When Au2Mo in C2/c is calculated with SOGGA, the ΔHf is 0.3 eV per atom.
We ran hybrid DFT (HSE06) on LiAgTe in Cmme and found that its ΔHf is -0.6 eV per atom.
When CuMoPtTi in Pmmm is calculated with DFT (r2SCAN), the ΔHf is -0.3 eV per atom.
When Sc3Si5 in P-62m is calculated with hybrid DFT (HSE06), the ΔHf is -0.6 eV per atom. As measured, Sc3Si5 (AlB2 type, P6/mmm) has a formation enthalpy of -569 kJ/mol (298 K).